First-principles data

1. C$_{6}$H$_{6}$BiCl$_{4}$N$_{3}$ (space group P$\bar{1}$, triclinic): r2SCAN+rVV10 effective mass of electrons in the [1$\bar{1}$0] direction 5.2 m_0, m$_{e}$* (7° from [110]) 5.6 m_0
2. Cd$_{2}$PdBr$_{8}$ (space group C2/m, monoclinic): r2SCAN+rVV10 m$_{e}$* (23° from [101]) 5.5 m_0, electron effective mass along [010] 7.3 m_0, m$_{e}$* (15° from [10$\bar{1}$]) 8.9 m_0
3. BiPtSbO6 (space group P-31c): r2SCAN meta-GGA m$_{n}$* parallel to the (001) plane 1.1 m_0, c-axis electron effective mass 0.65 m_0
4. C11H15N5O3 (space group P-1): r2SCAN+rVV10 conduction-band effective mass at 13° from the a axis 5.2 m_0, electron effective mass m$_{e}$* (9° off the b-axis) 12 m_0
5. C$_{11}$H$_{12}$Cl$_{2}$N$_{2}$OS (space group P$\bar{1}$, triclinic): r2SCAN+rVV10 conduction-band effective mass at 12° from the a axis 11 m_0, electron effective mass m$_{e}$* (3° off the b-axis) 38 m_0
6. Li$_{5}$CrBr$_{2}$Cl$_{6}$ (space group Cmmm, orthorhombic): r2SCAN+U c-axis electron effective mass 8.8 m_0, electron mass parallel to the a-axis 9.0 m_0, electron effective mass along [010] 12 m_0
7. Cs$_{2}$NbSCl$_{5}$ (space group I4mm, tetragonal): r2SCAN+rVV10 m$_{n}$* parallel to the (001) plane 1.7 m_0, c-axis electron effective mass 17 m_0
8. Ca2(CO3)F2 (space group Pbcn): r2SCAN meta-GGA c-axis electron effective mass 2.1 m_0, electron effective mass along [010] 7.4 m_0, electron mass parallel to the a-axis 8.3 m_0
9. BaMnPuO$_{6}$ (space group P$\bar{3}$1c, trigonal): r2SCAN meta-GGA m$_{n}$* parallel to the (001) plane 15 m_0, c-axis electron effective mass 42 m_0
10. Mg$_{2}$TaVO$_{6}$ (space group P2$_{1}$/m, monoclinic): r2SCAN+U electron effective mass at 43° from the normal to the ab plane 1.4 m_0, electron effective mass along [010] 1.7 m_0
11. Sr3LaMn2Ti2O12 (space group R-3m): r2SCAN+U m$_{n}$* parallel to the (001) plane 2.0 m_0, c-axis electron effective mass 2.0 m_0
12. Li$_{3}$Ni$_{2}$Fe$_{2}$O$_{8}$ (space group P$\bar{1}$, triclinic): r2SCAN+U m$_{e}$* (13° from [10$\bar{1}$]) 0.59 m_0, m$_{e}$* (23° from [101]) 0.74 m_0, electron effective mass m$_{e}$* (8° off the b-axis) 1.2 m_0
13. C$_{22}$H$_{27}$CoO$_{6}$Ti (space group P1, triclinic): r2SCAN+rVV10 conduction-band effective mass at 9° from the a axis 28 m_0
14. AuScS$_{2}$ (space group C2/c, monoclinic): r2SCAN meta-GGA m$_{e}$* (15° from [101]) 0.30 m_0, electron effective mass along [010] 0.70 m_0, electron effective mass in a direction tilted 26 degrees from the c axis 0.79 m_0
15. Pb$_{3}$Po$_{2}$Br$_{2}$ (space group C2/m, monoclinic): r2SCAN+rVV10 electron effective mass along [010] 0.12 m_0, conduction-band effective mass at 4° from the a axis 0.25 m_0, electron effective mass at 4° from the normal to the ab plane 0.74 m_0
16. K2CdSn (space group Cmcm): r2SCAN meta-GGA c-axis electron effective mass 0.27 m_0, electron mass parallel to the a-axis 0.71 m_0, electron effective mass along [010] 2.0 m_0
17. TiSnO$_{4}$ (space group I4$_{1}$md, tetragonal): r2SCAN meta-GGA m$_{n}$* parallel to the (001) plane 1.6 m_0, c-axis electron effective mass 0.70 m_0
18. HfTeS$_{4}$ (space group C2/m, monoclinic): r2SCAN+rVV10 electron effective mass along [010] 0.20 m_0, electron effective mass in a direction tilted 14 degrees from the c axis 0.45 m_0, conduction-band effective mass 14° off the bc-plane normal 3.8 m_0
19. ZnBr$_{2}$ (space group I4$_{1}$/acd, tetragonal): r2SCAN+rVV10 m$_{n}$* parallel to the (001) plane 0.35 m_0, c-axis electron effective mass 0.32 m_0